Task: estimate the PET-MAD-S 1.6 (machine-learned potential) result for Sr2Mg2Ag4AlIn3 (Cm).
Answer: mean atomic volume 24.1 A^3/atom

Q: What does vdW-DF-C09 give for rhombohedral Ba2NiLi (R3m, #160)?
A: The mean atomic volume is 31.7 A^3/atom.